Calculated properties

La2Co2O5 [Pnma], at 300 K by r2SCAN+U → cubic forces at classical thermal displacements percent of harmonic 19, four phonon percent of heat carrying phonons scattering 7, tunnelling percent of conductivity 20